DFT results

We ran r2SCAN+rVV10 on the reaction C4H9S* + H* → BuSH at a full inhibitor layer of butanethiol (bound by BuSH + NH2* → C4H9S* + NH3; 3.8 per nm²) on aminated monoclinic HfO2(001), with 3.8 bridging NH2 and 3.8 bridging OH per nm² (1.06 nm² cell) (remark: this method missed its lab check on layers' densities and losses; the slab has a lower form) and found that its reaction energy ΔE, products in the adsorbed state is 0.59 eV, its reaction energy to the separated products is 1.84 eV and its E_des of the gaseous product is 1.25 eV. When the reaction Ru(tmm)(CO)3 → Ru(tmm)(CO)2* + CO* (Ru(tmm)(CO)3 = tricarbonyl(trimethylenemethane)ruthenium) at a full inhibitor layer of dichlorodimethylsilane (bound by SiMe2Cl2 → SiC2H6Cl* + Cl*; 1.7 per nm²) on clean TiN(100) surface (lateral cell area: 1.78 nm²) is calculated with rev-vdW-DF2//r2SCAN+rVV10 (remark: not checked against measurements), the final-state energy with products adsorbed, relative to reactants at infinite separation is 0.04 eV. When the reaction SiH2(NEt2)2 → SiH(NEt2)2* + H* (SiH2(NEt2)2 = bis(diethylamino)silane) at a full inhibitor layer of aniline (bound by aniline → C6H6N* + ½ H2; 2.7 per nm²), less one molecule per cell, on pristine W(110) (lateral cell area: 1.48 nm²) is calculated with rev-vdW-DF2//r2SCAN+rVV10 (remark: not checked against measurements), the final-state energy with products adsorbed, relative to reactants at infinite separation is -2.17 eV. We ran transition-state theory on r2SCAN+rVV10 on tricarbonyl(trimethylenemethane)ruthenium adsorbed on a full inhibitor layer of pinacolborane (bound by HBpin → BC6H12O2* + ½ H2; 2.5 per nm²), less one molecule per cell, on pristine Ru(0001) (lateral cell area 1.57 nm², under 10 Pa of gas) (remark: not checked against measurements; with estimated vibrations) and found that its log10 of the equilibrium fractional coverage by the intact molecule at 250 °C, ignoring reactions is 0.0. We ran optB88-vdW//r2SCAN+rVV10 on the reaction Ru(EtCp)2 → RuC14H17* + H* (Ru(EtCp)2 = bis(ethylcyclopentadienyl)ruthenium) at a full inhibitor layer of aniline (bound by aniline → C6H6N* + H*; 1.4 per nm²), less one molecule per cell, on dried amorphous SiO2, with strained, exposed Si and 1.4 free OH per nm² (1.45 nm² cell) (remark: not checked against measurements; one patch of a glass that a learned potential made; the slab has a lower form) and found that its final-state energy with products adsorbed, relative to reactants at infinite separation is -2.23 eV. When the reaction [C2H4S2]H* + Ru(EtCp)2 → [C2H4S2]Ru(EtCp)* + EtCpH (Ru(EtCp)2 = bis(ethylcyclopentadienyl)ruthenium) at a full inhibitor layer of 1,2-ethanedithiol (bound by ethanedithiol → C2H5S2* + ½ H2; 6.1 per nm²), less one molecule per cell, on bare Cu(111) (1.48 nm² cell, gas at 10 Pa) is calculated with transition-state theory on r2SCAN+rVV10 (remark: not checked against measurements; the reference layer relaxed to a lower form; with estimated vibrations), the Arrhenius desorption energy E_des of the gaseous product, T = 250 °C is 2.21 eV, the log10 of the prefactor of desorption of the gaseous product in s⁻¹ at 250 °C is 17.7 and the log10 of the rate coefficient for desorption of the gaseous product in s⁻¹ at 250 °C is -3.6.